DFT results

transition-state theory on ωB97M-V//r2SCAN+rVV10 predicts that the reaction OH* + HexSH → C6H13S* + H2O (HexSH = hexanethiol) on methylated a-SiO2 (SiOCH model) with 2.8 Si-CH3 and 1.4 OH per nm² (1.45 nm² cell, gas at 10 Pa) (remark: not checked against measurements; one patch of a glass that a learned potential made; the slab may have a lower form) has a Arrhenius activation energy of desorption of the gaseous product (250 °C) of 0.23 eV and a log10 of the rate constant of desorption of the gaseous product in s⁻¹ (250 °C) of 12.2.